Crystal & Symmetry & System & Functional & Remark & Substitution energy [eV] \\
\hline
Cd2SSe & Pm & P substituting for Se (site 2 of 4), 1 in 8 & PBE+D3 & doubtful: it includes the strain energy of another functional's geometry & 2.12 \\